Simulation summary

Zr<sub>3</sub>TiN<sub>4</sub>O<sub>2</sub> (space group No. 8) | DFT-PBEsol | atomic volume: 13 Å^3/atom
Ba<sub>2</sub>IrO<sub>4</sub> (space group No. 139), applied [100]–[001] shear of +2.4% | hybrid DFT (HSE06) | electronic density of states near the Fermi level (within about 0.2 eV): 0.394 states/eV per atom | total energy per atom referenced to zero strain: 1.220 meV atom⁻¹ | τ: 1.099 GPa
Zn3GaAlS6 (space group R3m) | r²SCAN+D3(BJ) (remark: without LO-TO splitting) | highest-frequency Γ mode without LO–TO splitting: 441 cm^-1
WTa<sub>3</sub>C<sub>4</sub> (space group No. 38) | TM | atomic volume: 14 Å^3/atom
MoVTe<sub>4</sub> (space group No. 187), -4.5% uniaxial deformation along [1-100] | GW (G0W0 from r²SCAN) (remark: doubtful: the gap is so narrow that the bands may be crossed or inverted) | computed E<sub>gap</sub>: 0.0 eV
TiS (space group No. 194), (10-10) biaxial strain, ε = -0.8% | DFT (LDA) | computed E<sub>gap</sub>: 0.0 eV
SrZrAsPO8 (space group Cm) | DFT (r2SCAN) | density: 3.947 g/cm^3 | average nearest-neighbor distance: 1.720 Å | length of lattice vector a: 8.380 Å | lattice constant b: 5.473 Å | unit-cell parameter c: 7.578 Å | conventional-cell β: 92.11 °
LaTiIr2Ga (space group I-4m2) | DFT (r2SCAN) | electronic density of states near the Fermi level (within about 0.2 eV): 0.763 states/eV per atom | polarization-averaged intraband plasma energy: 3.629 eV | ħω_p,ab: 4.045 eV | intraband plasma energy for polarisation parallel to the c axis: 2.604 eV | ρ × λ (directional average): 14.68 10⁻¹⁶ Ω m² | ρλ figure of merit for basal-plane transport: 11.90 10⁻¹⁶ Ω m²